DFT results

Calculations on TiSnSe4 [I-4] (periodic 1/1 multilayer) with GGA-PBE yield an electron effective mass m* of 0.63 m_e.

Calculations on a nanosheet of WSeTe (double layer, 180° relative rotation, Te facing a hollow of the other layer) with HSE06@PBE yield a calculated bandgap energy of 1.37 eV.

With SevenNet-l3i5 (machine-learned potential), we obtain for Cu2ScGaO4 [P-6m2] (periodic 2/2 multilayer) a Voigt–Reuss–Hill shear modulus of 46.76 GPa, a Young's modulus E in the Hill approximation of 126.6 GPa, an isotropic Poisson ratio (VRH) of 0.354, a longitudinal sound speed in the polycrystalline material of 6.297 km/s, a transverse elastic wave velocity in the polycrystal of 2.997 km/s and an elastic-constant Debye temperature TD of 436.1 K.

With HSEsol, we obtain for a sheet of SnSSe (two layers, turned 180°, Se over Se) a calculated minimum direct band gap of 1.856 eV.

Calculations on MnFeCoNi2 [Pm] (1 + 1 superlattice) with MEAM (force field) yield a Voigt–Reuss–Hill shear modulus of 68.00 GPa, a Young's modulus E in the Hill approximation of 181.1 GPa, an isotropic Poisson ratio (VRH) of 0.332, a longitudinal sound speed in the polycrystalline material of 5.694 km/s, a transverse elastic wave velocity in the polycrystal of 2.857 km/s and an elastic-constant Debye temperature TD of 423.3 K.

With PBE+D3(BJ), we obtain for a nanosheet of WSSe (parallel bilayer, Se-on-S stacking) an a-axis length of 3.217 Å, an average nearest-neighbor distance ⟨dNN⟩ of 2.454 Å, a thickness d from the bottommost to the topmost atom of 10.10 Å and a centre-to-centre interlayer spacing of 6.837 Å.

Calculations on SnPbP2 [P2/m] (periodic 1/1 multilayer) with DFT-LDA (remark: doubtful: it includes the strain energy of another functional's geometry) yield a heat of formation of 0.09 eV atom⁻¹.

Calculations on EuCd2SbAs [P-3m1] (2 + 2 superlattice) with MACE-MPA-0 (machine-learned potential) yield a Voigt–Reuss–Hill shear modulus of 16.69 GPa, a Young's modulus E in the Hill approximation of 44.60 GPa, an elastic modulus C11 of 77.56 GPa, an elastic modulus C12 of 37.55 GPa, an elastic modulus C13 of 28.74 GPa and an elastic modulus C33 of 65.92 GPa.

With PET-OMat-S (machine-learned potential), we obtain for InBNSb [R3m] a volume per atom of 17.7 Å^3/atom.

With BLYP, we obtain for a sheet of InS (two layers, turned 180°, S over a hollow) a conduction band minimum below the vacuum level of 4.53 eV.

With PET-OMAD-S+D3(BJ) (machine-learned potential), we obtain for a nanosheet of Sb2Se2Te (parallel bilayer, Se-on-Se stacking) a bilayer binding energy of 0.395 J m-2.

Calculations on a nanosheet of WS2 (parallel bilayer, S-on-W stacking) with HSEsol (remark: doubtful) yield a conduction band minimum below the vacuum level of 3.79 eV.

Calculations on a nanosheet of GaSe (bilayer, 180° twist, Se on top of Ga) with PBEsol+D3(BJ) yield a conduction band minimum below the vacuum level of 3.68 eV.

Calculations on Mn2CuCoSnGe [P3m1] (periodic 2/2 multilayer) with GGA-PBE yield a volume per atom of 14.4 Å^3/atom.

With GGA-PBE, we obtain for CuPt-ordered GaAlAs2 an electron effective mass m* of 0.05 m_e.

Calculations on a nanosheet of PbI2 with revPBE+D3 yield an ionization potential of 6.33 eV.